| crystal | symmetry | case | theory | remark | result |
|---|---|---|---|---|---|
| amorphous HfO₂ bearing 6.7 surface OH per nm² | - | recoil ejection of Hf from the surface, kick along the outward normal to the Hf atom, which has 7 Hf-O bonds to the surface and lies 4.27 Å below the highest atom, 1.19 nm² cell at 0 K, one trajectory after a recoil of 27.55 eV, the departing fragment being the kicked atoms with any ligands that hung on them, less any that have broken away | r²SCAN molecular dynamics | a learned potential made the glass | normal-component kinetic energy of the leaving fragment at 221.8 fs 3.83 eV; normal-component kinetic energy of the leaving fragment at 248.8 fs 2.38 eV |
| the reaction SiBrI* → SiBr* + I* on Si-terminated ZrSi2(021) (axes c < a < b) | - | - | RPBE//rev-vdW-DF2 | - | forward activation barrier from the adsorbed reactant 0.22 eV |
| gaseous NEt2 | - | name: diethylaminyl radical | binary-encounter-Bethe (BEB) theory on G0W0 levels//ωB97X-D3(BJ) | this method missed its lab check | maximum total ionisation cross section by electron impact 14.0 Å² |
| hafnium orthosilicate | I4₁/amd | gold interstitial | r2SCAN | - | nearest-neighbour Au–O distance, charge state +3 1.96 Å; nearest-neighbour Au–O distance, charge state +2 2.02 Å; nearest-neighbour Au–O distance, charge state +1 2.03 Å; nearest-neighbour Au–Si distance, charge state -1 2.25 Å |
| phosphorus occupying an indium lattice site near the interface of Al₂O₃ on In-terminated InP(001) | - | 3.0 Å deep in InP, measured from interface 1 (upper cation-terminated (001) face of InP against Al₂O₃), 4 P neighbours | HSE06 | one site in one model | net spin magnetic moment in charge state 0 0.00 μB; distance from the P atom to its nearest bonded neighbour, P, charge state 0 2.169 Å; Q(P) from IAO analysis, charge state 0 0.10 e |
| amorphous mixed oxide of indium, gallium and zinc in the atomic proportions 1:1:2 | - | O vacancy with one H 3.1 Å away (charge 0; as H on metal; the missing O was bonded to 2 Ga and 1 Zn; the metals nearest to the vacant site are In at 1.9 Å, Zn at 2.2 Å, Ga at 2.7 Å, In at 3.0 Å and Ga at 3.1 Å) | LAK on r²SCAN geometries | not checked against measurements; a learned potential made the glass; it may ionize in a larger cell; this form is never the stable one in HSE06 | second-moment width √M2 of the full In, Ga and H ESR hyperfine envelope 427.5 mT; standard deviation of the full EPR spectrum due to In, Ga and H hyperfine splittings excluding the largest-contributing nucleus 8.0 mT; participation ratio P of the spin distribution (~160-atom cell, whole cell = 1) 0.040 |
| silicon nitride cluster Si(NHSiH₃)F₂-NHSiH₃, first transition state of aqueous Si-N bond cleavage by HF₂⁻ with NH₄⁺ | - | 3 further explicit waters, etchant at 1 mol/L, its parts already together, associative path; at this point: Si-F forms | B3LYP-D4/C-PCM | - | Si(central)–N(leaving) bond length 1.700 Å; absolute value of the imaginary frequency 46 cm⁻¹; internuclear distance of the nascent Si–F bond 2.775 Å; bond angle between the attacking and departing groups 73 ° |
| clean β-Ga₂O₃(010) surface | - | reaction Ga* + Hacac(g) → Ga(acac)* + H* (on O) at a top Ga atom (originally bonded to 3 O), cell area 1.37 nm² | rev-vdW-DF2//r²SCAN+rVV10 | not checked against measurements; the surface is metastable, as it has a lower form | ΔE of ligand uptake -3.28 eV |
| amorphous SiBCN (hydrogen content 8 at.%, cell composition Si₂₈B₂₄N₅₄C₈H₁₀) | - | reaction B-N + HBr → B-Br + H-N of one molecule with one B-N bond, at one representative 1.44 Å bond, attacked B coordinated to 2 N and 1 C, leaving N coordinated to 2 B and 1 Si at 98° and 129° to that bond | r²SCAN on r²SCAN+rVV10 geometries | barely checked against measurements; the glass is a bond-switching model; this glass's gap and easiest reactions may be those of defects; probably about 0.2 eV too low, to judge by coupled cluster on molecules; the attacked bond doesn't fully break | transition-state energy relative to the gas-phase molecule and pristine glass 2.85 eV; E_act with respect to the molecule's most favorable state next to the bond 0.23 eV |
| O-covered Mo(110) (2×1, 0.5 ML, threefold hollows) | - | band of the N-H stretch of NH bonded to two Mo and N (one mode per cell) at the reacting site after the step N2H4 → NHNH2* + H* (N2H4 dissociates at a bond to H), simulation cell of 1.1 nm² | r²SCAN+rVV10 | the product may have lower forms | ⟨d⟩ of the stretching bonds 1.021 Å; Cartesian IFC between the bonded atoms in the bond direction 38.6 eV/Å² |
| rutile germanium oxide | - | substitutional silver on the germanium site, total magnetic moment 0 μB for q = +1 and 1 μB for q = 0, metastable configuration at q = +1 | r2SCAN | such values missed their lab check | reorganization energy in charge state +1, from the optimized geometry of charge state 0 0.70 eV; Huang–Rhys factor S for relaxation in charge state +1 from the geometry of charge state 0 10; accepting-mode phonon energy ħΩ for charge state +1, along the +1/0 configuration coordinate 59 meV; reorganization energy in charge state 0, from the optimized geometry of charge state +1 0.80 eV; Huang–Rhys factor S for relaxation in charge state 0 from the geometry of charge state +1 11; accepting-mode phonon energy ħΩ for charge state 0, along the +1/0 configuration coordinate 63 meV |
| a-SiO₂ with OH:Si = 1:6 (Si₃₆O₇₅H₆ cell) | - | reaction Si-OH + CH3OH → Si-OCH3 + H2O of one molecule with one Si-OH bond, attack on the Si of one SiO4 unit, at a 1.62 Å bond selected for a low-lying product, leaving O attached to 1 H and 1 Si at an angle of 115° | PBE0-D3(BJ) on r²SCAN+rVV10 geometries | barely checked against measurements; the glass is a bond-switching model; probably about 0.2 eV too low, to judge by coupled cluster on molecules | transition-state energy relative to the gas-phase molecule and pristine glass 1.09 eV; E_act with respect to the molecule's most favorable state next to the bond 1.72 eV |